non-crystalline In2O3, O atom (bonded to 3 In; 2.70 Å from the defect) at interstitial H (charge -1; as H on metal; nearest metals In at 1.8 Å, In at 2.2 Å, In at 2.8 Å, In at 3.4 Å and In at 3.5 Å); r2SCAN (remark: such values missed their lab check; a learned potential made the glass; usually not the lowest form at this charge); NQCC C_Q for ¹⁷O: 3.92 MHz; electric-field-gradient (EFG) asymmetry η: 0.58
amorphous In-Ga mixed oxide with a molar In-to-Ga ratio of 1:1, In atom (neighbours O at 2.08, 2.18, 2.20, 2.31 and 2.34 Å; H at 1.81 Å; nearest metal Ga at 3.10 Å; 1.81 Å from the defect) at an O vacancy holding one H (charge +1; as H on metal; the missing O was bonded to 3 In; nearest metals In at 2.0 Å, In at 2.2 Å, In at 2.5 Å, Ga at 3.4 Å and In at 3.4 Å); r2SCAN ΔSCF (remark: not checked against measurements; a learned potential made the glass; without the cell's charged background, about 0.2 eV higher per unit of positive charge); In 3d core-level shift (CLS) from the mean In binding energy in the pristine film: 0.31 eV
the gas-phase reaction Mo(NtBu)2H(NMe2) → Mo(NtBu)2 + HNMe2; transition-state theory on ωB97M(2)//PBE0-D3(BJ) (remark: not checked against measurements; the saddle lies below the separated products; a ground state's spin is unsure; the products need a change of spin); log10 k∞ (s⁻¹) at 200 °C: -11.8; log10 k∞ (s⁻¹) at 300 °C: -6.4; log10 k∞ (s⁻¹) at 400 °C: -2.6
(101) surface of α-cristobalite SiO2 with a single-silanol density of 4.9 nm⁻², Mo atom (in C8H18MoN2; bonded to 2 N, and to O of the surface) of the adsorbed product of the step O-Mo(NtBu)2(NMe2)* + H → O-Mo(NtBu)2* + HNMe2 (earlier: Mo(NtBu)2(NMe2)2 binds at O-H and loses NMe2 as HNMe2), coverage 0.61 per nm²; PBEsol ΔSCF on r2SCAN+rVV10 geometries (remark: its lab check passed, but had no case like this; its calibration, in a metal, may not carry over; the product may have lower forms; about the mean of a spin-split line; less sure for a transition metal in a compound); Mo 3d5/2 core-level binding energy (CLBE, from the surface's pre-adsorption vacuum level, aligned to one measured peak): 235.41 eV
free pair of neutral neon and sulfur atoms, lowest electronic state found, positive if the S end is positive; scalar-relativistic r2SCAN; dipole moment with the atoms 0.1 Å apart: 3.41 D; dipole moment with the atoms 0.125 Å apart: 2.76 D; dipole moment with the atoms 0.15 Å apart: 2.23 D; dipole moment with the atoms 0.2 Å apart: 1.59 D; dipole moment with the atoms 0.25 Å apart: 1.31 D; dipole moment with the atoms 0.3 Å apart: 1.26 D
TiN(111) with a monolayer of O occupying the next N sites and an H:O ratio of 1:3 in that layer, versus amorphous SiO2 with 4.1 OH per nm², initial uptake of dichlorobis(cyclopentadienyl)hafnium with no inhibitor, precursor at 10 Pa; transition-state theory on optB88-vdW//r2SCAN+rVV10 (no better than guessing on published processes) (remark: r2SCAN+rVV10 missed its lab check on sticking probabilities; first steps on ideal surfaces, not a film's selectivity; one patch of a glass that a learned potential made; the reference surface relaxed to a lower form; the slab has a lower form; this approach missed its lab check on selectivity; uptake on SiO2 may be too low; uptake on oxidised TiN may be too low); log10(rate on oxidised TiN / rate on SiO2) at 250 °C: -7.3; log10(rate on oxidised TiN / rate on SiO2) at 350 °C: -6.1
cubic O3Sc2 (Ia-3, cubic), Sc-site Mg, on the 24d site with 6 O neighbours at a mean 2.12 Å; r2SCAN with HSE06 band edges + a polaron self-interaction correction (remark: a charge may not be stable; this method missed its lab check on levels); ZPL energy for electron capture by the 0 charge state: 4.63 eV; reorganization energy for electron capture by the q = 0 defect: 1.13 eV; average phonon energy for electron capture in charge state 0: 59 meV; lower bound on the Huang–Rhys factor S for electron capture in charge state 0: 19.2; classical barrier for nonradiative electron capture in the 0 charge state: 2.70 eV; emission linewidth at room temperature for electron capture by the 0 charge state: 0.67 eV
RuSi (Pm-3m, cubic), H at a vacancy trap on the Si sublattice, H next to 2 Ru and 2 Si; r2SCAN+rVV10 on rescaled r2SCAN geometries (remark: not checked against measurements); binding energy of interstitial hydrogen to the vacancy excluding ZPE (positive for attraction): 1.28 eV; Eb(H–vacancy) for interstitial H (positive = bound, incl. r²SCAN ZPE): 1.33 eV
O3 adsorbed on a free sheet of graphene, coverage 0.77 per nm², intact; r2SCAN+rVV10; adsorption energy, defined as E(adsorbate/surface) − E(surface) − E(free adsorbate): -0.38 eV
amorphous Si2N2O (1.7 NH2/nm², 3.4 OH/nm², 3.4 NH/nm²), reaction Ru(tmm)(CO)3 → RuC7H6O3* (in which the surface's Si-N bond parts; Ru(tmm)(CO)3 = tricarbonyl(trimethylenemethane)ruthenium), 1.18 nm² cell; r2SCAN+rVV10 (remark: one patch of a glass that a learned potential made; the slab has a lower form); net Bader charge of the reacting Si atom at the TS: 3.20 e; net Bader charge of the reacting N atom at the TS: -1.70 e; net Bader charge of the reacting C atom at the TS: 0.91 e; net Bader charge of the reacting O atom at the TS: -1.35 e
OH-terminated amorphous InGaZnO4 (6.9 OH nm⁻²), surface Ga atom (bonded to 3 O, and to Br of the adsorbate; 1.1 Å below the adsorbate-free surface's top heavy atom) beside reacted HBr (split into Br (on Ga) and H (on O)), coverage 0.86 per nm²; PBEsol ΔSCF on r2SCAN+rVV10 geometries (remark: its lab check passed, but had no case like this; one small patch, and a learned potential made the glass; the surface is metastable, as it has a lower form; other products may be lower); ΔBE(Ga 2p3/2) vs. the substrate peak: 0.73 eV
gaseous bis(acetylacetonato)zinc (Zn(acac)2), Zn atom (bonded to 4 O), isolated molecule; RPBE ΔSCF on r2SCAN+rVV10 geometries (remark: its lab check passed, but lacked some of these elements; its calibration, in a metal, may not carry over); Zn 2p3/2 ionization potential (IP, relative to vacuum, aligned to one experimental line): 1026.91 eV
fluorinated monoclinic HfO2(-111), with 18.3 F per nm², surface F atom (bonded to 2 Hf; 0.2 Å below the adsorbate-free surface's top heavy atom; one of 3 alike) beside intact adsorbed SiMe2(NMe2)2, coverage 0.76 per nm²; r2SCAN+rVV10 (remark: the surface is metastable, as it has a lower form; a bond of the surface opens); distance from F to its nearest bonded Hf neighbour: 2.14 Å; F-Hf bond length (max): 2.15 Å
Y-doped polar orthorhombic HfO2 (Pca2₁) with Y on 12.5% of cation sites and charge-compensating vacancies on 3.12% of O sites, (111) film at +2% biaxial strain, one quasi-random Hf28Y4O62 cell; r2SCAN (remark: not checked against measurements); a-axis lattice constant: 5.294 Å; lattice constant b: 5.119 Å; c: 5.147 Å
amorphous Si3N4, surface groups: 4.3 NH2/nm² + 4.3 NH/nm², MoO2Cl2 adsorbed on a full inhibitor layer of butylamine (bound by BuNH2 → C4H11N*; 1.7 per nm²), 1.16 nm² cell; transition-state theory on HSE06-D3(BJ)//r2SCAN+rVV10 (remark: not checked against measurements; one patch of a glass that a learned potential made; the slab has a lower form; with estimated vibrations); Arrhenius activation energy of molecular desorption at 400 °C: 1.88 eV; lg(k_des/s⁻¹), molecular desorption, T = 250 °C: -1.2; lg(k_des/s⁻¹), molecular desorption, T = 400 °C: 2.9; lg(k_des/s⁻¹), molecular desorption, T = 550 °C: 5.4
amorphous multicomponent oxide with In, Ga and Zn cations in a mole ratio of 3:1:1, O atom (bonded to 3 In and 1 Ga; 3.86 Å from the defect) at an O vacancy holding two H (charge +2; as one H on metal and a hydroxyl; the missing O was bonded to 3 In; nearest metals In at 1.8 Å, In at 2.5 Å, In at 2.7 Å, Zn at 3.3 Å and In at 3.5 Å); LAK on r2SCAN geometries (remark: such values missed their lab check; a learned potential made the glass); NQCC C_Q for ¹⁷O: 2.09 MHz
free pair of neutral neon and iron atoms, lowest electronic state found, relative to the separate atoms; scalar-relativistic Hartree-Fock (remark: not checked against measurements); interaction energy at a separation of 0.15 Å: 9019.4 eV; interaction energy at a separation of 0.2 Å: 5122.9 eV; interaction energy at a separation of 0.25 Å: 3199.3 eV; interaction energy at a separation of 0.3 Å: 2154.8 eV; interaction energy at a separation of 0.35 Å: 1503.2 eV; interaction energy at a separation of 0.4 Å: 1032.0 eV
atomic O adsorbed on bare TiC(100), coverage 0.82 per nm²; vdW-DF2; shortest interfacial O-Ti bond, adsorbate O to substrate Ti: 2.16 Å
alpha-phase Al2O3 with a clean exposed (0001) plane, ordered monolayer of the carboxylic acid C9H18O2 (R-COOH → RCOO* + H*, R = octyl, H* on a surface anion), 2.56 molecules per nm², 1 per cell; rev-vdW-DF2 (remark: this kind of calculation missed its lab check; such changes were mostly too negative); vacuum level shift ΔE_vac on coating, excluding band bending: -1.21 eV
the reaction Ru(EtCp)* → Ru* + (EtCp)* on Ru(10-15); harmonic transition-state theory on optB88-vdW//rev-vdW-DF2 (remark: the same calculation in rev-vdW-DF2 missed its lab check on barriers); lg(k_fwd/s⁻¹) at 200 °C: 2.2; lg(k_fwd/s⁻¹) at 300 °C: 4.1; lg(k_fwd/s⁻¹) at 400 °C: 5.5; log10(k_rev/s⁻¹) at 300 °C, per site at unit coverages: 7.0
LuNi2Si2 (I4/mmm, tetragonal), r2SCAN structure; r2SCAN + Boltzmann transport with a constant mean free path (remark: this method missed its lab check; the bands' parts of the mean Hall coefficient nearly cancel, so unequal scattering could change even its sign); effective carrier density derived from the magnitude of the averaged Hall coefficient at 295 K: 47.6 ×10²² cm⁻³; Hall mobility per nm of mean free path at 295 K: 0.135 cm²/(V s)
the gas-phase reaction TaEtCl4 → TaHCl4 + C2H4; transition-state theory on ωB97M-V//PBE0-D3(BJ) (remark: not checked against measurements; the saddle lies below the separated products); log10 k∞ (s⁻¹) at 200 °C: 1.0; log10 k∞ (s⁻¹) at 300 °C: 3.1; log10 k∞ (s⁻¹) at 400 °C: 4.6
amorphous multicomponent oxide with In, Ga and Zn cations in a mole ratio of 2:1:3, O atom (bonded to 3 In and 1 Zn; 2.89 Å from the defect) at interstitial H (charge -1; as a hydroxyl; nearest metals Zn at 2.5 Å, Zn at 2.5 Å, Zn at 2.6 Å, In at 2.7 Å and In at 2.7 Å); r2SCAN (remark: such values missed their lab check; a learned potential made the glass; metals trap two of the electrons, and in HSE06 such forms are almost never as stable as charge +1; includes a lasting rearrangement of the glass); NQCC C_Q for ¹⁷O: 3.50 MHz; electric-field-gradient (EFG) asymmetry η: 0.21
an antiparallel bilayer of ZrSe2 sliding from AbC AcB to AbC BaC stacking, at -2% biaxial strain, sites lettered from the bottom, anions in capitals; r2SCAN+rVV10 (remark: not checked against measurements); peak interlayer shear stress τ_max: 246 MPa; monolayer 2D elastic constant C11: 81.5 N/m; monolayer 2D elastic constant C12: 18.0 N/m